Task: estimate the r2SCAN result for cubic RhAu7 (Fm-3m, cubic).
Answer: DOS near EF (about ±0.4 eV) 0.569 states/eV per atom

Task: estimate the HSE06 result for tetragonal Ti2PtNi2 (1 0 0) (P4/mbm, tetragonal) (6.7 Å film).
Answer: calculated band gap 0.00 eV

Q: What does HSE06 give for tetragonal Ga4PAs2Sb (P-42m, tetragonal)?
A: The calculated max. energy gap near EF is 0.895 eV and the calculated occupied-unoccupied gap is 0.895 eV.

Task: estimate the r2SCAN result for orthorhombic Ca2Ti2S3O3 (Fmm2, orthorhombic).
Answer: formation energy -2.57 eV per atom

Q: What does SOGGA give for orthorhombic RbNa2H3 (Immm, orthorhombic) (remark: doubtful: it includes the strain energy of another functional's geometry)?
A: The formation energy is -0.16 eV per atom.

Q: What does r²SCAN+SOC give for MnP-type PdSn (1 1 0) (6.6 Å film) (remark: doubtful: it includes the strain energy of another functional's geometry)?
A: The surface energy is 1.16 J/m^2.

Task: estimate the PET-OMat-S (machine-learned potential) result for a neutral In vacancy defect (VIn) (site 2 of 5) in orthorhombic In5GaP5Sb (Pmm2, orthorhombic) (24-atom cell, from the pure elements).
Answer: defect formation energy 2.00 eV

Q: What does r2SCAN give for a film, in (11-20) orientation, of KIrS2 (about 11 Å thick (on the ordered crystal's own axes), with Ag for the outermost K)?
A: The E_vac − E_CBM is 4.46 eV.